Calculated properties

r²SCAN with semicore states gives a Ga atom (bonded to 4 O at 1.82 to 1.91 Å) in amorphous InGaZnO$_4$ quenched at 3 K/ps (quenched structure 1, no defects) (remark: such values missed their lab check; a learned potential made the glass) a quadrupole coupling C_Q of ⁷¹Ga of 24.5 MHz.